First-principles data

| Crystal | Symmetry | Method | Computed onset above band gap [eV] | Onset of direct absorption at 10 per μm [eV] | Direct absorption at 589 nm [per μm] | Efficiency of an ideal solar cell 0.5 μm thick by direct absorption [%] |
|---|---|---|---|---|---|---|
| trigonal V2CrBaO8 | No. 164 | r2SCAN+U shifted to the HSE06 gap | 0.61 | 3.01 | 0.00 | 9.2 |
| tetragonal TiCoMg30O32 | No. 123 | r2SCAN+U shifted to the HSE06 gap | 0.41 | 2.84 | 0.00 | 3.3 |